When the Ga_Ge–N_Ge center in diamond-cubic Ge (at the measured lattice, charge 0, atom: N with 3 Ge at 2.08 to 2.09 Å and 1 Ga at 2.18 Å, part of the defect) is calculated with r²SCAN ΔSCF (remark: such values missed their lab check; one k-point can split like atoms by about 0.3 eV; less sure, as charge may have moved towards the hole), the core-level N 1s binding-energy shift (relative to N on Ge's site at charge -1) is 1.27 eV and the final-state (screening) part of the N 1s shift (relative to N on Ge's site at charge -1) is -0.26 eV. When the Al_Y–N_O center in cubic Y2O3 (charge +3, on the Y site with 6 O at 2.25 to 2.33 Å, atom: N with 2 O at 1.48 to 1.51 Å, 1 Al at 1.91 Å and 2 Y at 2.65 to 2.88 Å, part of the defect) is calculated with PBEsol ΔSCF on r²SCAN geometries (remark: such values missed their lab check), the core-level N 1s binding-energy shift (relative to N on O's site at charge -1) is 7.16 eV. We ran r²SCAN ΔSCF on r²SCAN+rVV10 geometries on an N atom (bonded to 2 C and Hf; one of 2 alike) of intact adsorbed Hf(NEtMe)4 on bare C54-TiSi2(001) (coverage 0.64 per nm²) (remark: not checked against measurements; the thin slab distorts; the surface is metastable, as it has a lower form; the hole is probably overscreened in this small cell; a charge-transfer final state, so the main line may lie higher) and found that its core-level N 1s binding-energy shift (relative to N bonded to 2 C and Hf in gaseous Hf(NEtMe)4, after adding the adsorbate-free surface's work function) is -0.76 eV and its final-state (screening) part of the N 1s shift (relative to N bonded to 2 C and Hf in gaseous Hf(NEtMe)4, after adding the adsorbate-free surface's work function) is -1.63 eV. We ran RPBE ΔSCF on r²SCAN+rVV10 geometries on an N atom (bonded to 2 C and Hf, and to Pd of the surface; one of 3 alike) of intact adsorbed HfCp(NMe2)3 on bare Pd(111) surface (surface coverage 0.95 nm⁻²) (remark: not checked against measurements) and found that its core-level N 1s binding-energy shift (relative to N bonded to 2 C and Hf in gaseous HfCp(NMe2)3, a mean over 3 such atoms, after adding the adsorbate-free surface's work function) is 0.76 eV. We ran HSE06 ΔSCF on r²SCAN+rVV10 geometries on an N atom (in C6H16NSi; bonded to 2 C and Si) of reacted SiH3(NiPr2) (split into C6H16ClNSi (with Cl from the slab, with no bond to the surface) and H (on Ge)) on Si0.5Ge0.5(100)(2×1) surface with one chlorine atom bonded to each end of every dimer (surface coverage 0.82 nm⁻²) (remark: not checked against measurements; one random arrangement of the alloy; other products may be lower) and found that its core-level N 1s binding-energy shift (relative to N bonded to 2 C and Si in gaseous SiH3(NiPr2)) is -0.32 eV. When an N atom (in NH2; bonded to 2 H, and to 2 Cu of the surface; one of 2 alike) of the adsorbed product of the step N2H4 → NH2* + NH2* (N2H4 dissociates at its N-N bond) on bare Cu(111) surface (surface coverage 1.14 nm⁻²) is calculated with r²SCAN ΔSCF on r²SCAN+rVV10 geometries (remark: not checked against measurements; the product may have lower forms), the core-level N 1s binding-energy shift (relative to N bonded to 2 H and N in gaseous N2H4, after adding the adsorbate-free surface's work function) is -3.55 eV, the initial-state part of the N 1s shift (relative to N bonded to 2 H and N in gaseous N2H4, after adding the adsorbate-free surface's work function) is 0.62 eV and the final-state (screening) part of the N 1s shift (relative to N bonded to 2 H and N in gaseous N2H4, after adding the adsorbate-free surface's work function) is -4.17 eV. We ran HSE06 ΔSCF on an N atom (bonded to 1 Ge at 1.79 Å and 3 Ga at 1.97 to 2.01 Å; bonded to the added Ge; 1.6 Å into the GaN from the interface at the Ga face (0001) of GaN) at a Ga dangling bond (backed by three N) with Ge in place of the Ga (charge +2; 1.2 Å into the GaN from the interface at the Ga face (0001) of GaN) in a stack of SiO2 on polar GaN surfaces (remark: atoms' shifts narrowly missed their lab check; one small model of the interface) and found that its core-level N 1s binding-energy shift (relative to the mean line inside the GaN without the defect) is 1.63 eV. We ran r²SCAN ΔSCF on the Be_Ga–H_i center in wurtzite GaN (charge 0, atom: N with 1 H at 1.01 Å and 3 Ga at 1.94 Å, 1.0 Å from the defect) (remark: such values missed their lab check) and found that its core-level N 1s binding-energy shift (relative to the perfect crystal) is 0.82 eV, its initial-state part of the N 1s shift (relative to the perfect crystal) is 0.37 eV and its final-state (screening) part of the N 1s shift (relative to the perfect crystal) is 0.45 eV. We ran PBEsol ΔSCF on r²SCAN+rVV10 geometries on an N atom (in NH2; bonded to 2 H, and to 2 Ga of the surface) of the adsorbed product of the step NH3 → NH2* + H* (NH3 dissociates at a bond to H) on bare β-Ga2O3(010) (coverage 0.73 per nm²) (remark: not checked against measurements; the surface is metastable, as it has a lower form; the product may have lower forms) and found that its core-level N 1s binding-energy shift (relative to N bonded to 3 H in gaseous NH3) is -0.19 eV. We ran HSE06 ΔSCF on r²SCAN+rVV10 geometries on an N atom (bonded to 2 C and Zr, and to Si of the surface; one of 3 alike) of intact adsorbed ZrCp(NMe2)3 on bare β-Si3N4(0001) (coverage 0.67 per nm²) (remark: not checked against measurements; the surface is metastable, as it has a lower form; partly dissociated, with a bond stretched by over 18%) and found that its core-level N 1s binding-energy shift (relative to N bonded to 2 C and Zr in gaseous ZrCp(NMe2)3, a mean over 3 such atoms) is 1.89 eV. We ran PBEsol ΔSCF on r²SCAN geometries on the N_P–V_P center in zinc blende GaP [#216] (charge -1, atom: N with 4 Ga at 2.02 to 2.08 Å, part of the defect) (remark: such values missed their lab check; one k-point can split like atoms by about 0.3 eV) and found that its core-level N 1s binding-energy shift (relative to N on P's site at charge 0) is -0.51 eV. We ran r²SCAN ΔSCF on r²SCAN+rVV10 geometries on an N atom (in a molecule with no bond to the surface; bonded to 2 C and Hf; one of 3 alike) of intact adsorbed HfCp(NMe2)3 on (101)-oriented α-cristobalite SiO2 with surface concentrations of 2.4 × 10¹⁴ OSi(CH3)3/cm² and 2.4 × 10¹⁴ OH/cm² (surface coverage 0.61 nm⁻²) (remark: not checked against measurements; one of several forms of this termination) and found that its core-level N 1s binding-energy shift (relative to N bonded to 2 C and Hf in gaseous HfCp(NMe2)3, a mean over 3 such atoms) is -0.77 eV, its initial-state part of the N 1s shift (relative to N bonded to 2 C and Hf in gaseous HfCp(NMe2)3, a mean over 3 such atoms) is -0.17 eV and its final-state (screening) part of the N 1s shift (relative to N bonded to 2 C and Hf in gaseous HfCp(NMe2)3, a mean over 3 such atoms) is -0.60 eV. We ran PBEsol ΔSCF on r²SCAN+rVV10 geometries on an N atom (in C9H24N3Zr; bonded to 2 C and Zr, and to 2 Mo of the surface) of reacted Zr(NEtMe)4 (split into C9H24N3Zr (on Mo and O) and C3H8N (on Mo)) on Mo(110)-(2×1) with 0.5 ML of O in threefold hollow sites (surface coverage 0.55 nm⁻²) (remark: not checked against measurements; other products may be lower) and found that its core-level N 1s binding-energy shift (relative to N bonded to 2 C and Zr in gaseous Zr(NEtMe)4, after adding the adsorbate-free surface's work function) is 1.06 eV. We ran PBEsol ΔSCF on r²SCAN+rVV10 geometries on an N atom (bonded to 2 C and Hf; one of 2 alike) of intact adsorbed Hf(NMe2)4 on clean InP(110) slab (surface coverage 0.68 nm⁻²) (remark: not checked against measurements) and found that its core-level N 1s binding-energy shift (relative to N bonded to 2 C and Hf in gaseous Hf(NMe2)4) is -0.05 eV. We ran HSE06 ΔSCF on r²SCAN geometries on the C_B–H_i center in c-BN (charge -2, atom: N with 1 C at 1.47 Å and 3 B at 1.51 to 1.62 Å, 1.5 Å from the defect) (remark: such values missed their lab check) and found that its core-level N 1s binding-energy shift (relative to the perfect crystal) is -0.69 eV. When an N atom (bonded to 1 H at 1.02 Å and 2 Si at 1.75 Å; 4.6 Å from the defect's centre; 4.6 Å into the amorphous Si2N2O from the other interface) at an O vacancy (charge 0; 2.8 Å into the amorphous Si2N2O from the interface) in a stack of Si2N2O/Si(001) is calculated with r²SCAN ΔSCF on HSE06 geometries (remark: atoms' shifts narrowly missed their lab check; one small model of the interface), the core-level N 1s binding-energy shift (relative to the mean line inside the amorphous Si2N2O without the defect) is 0.61 eV.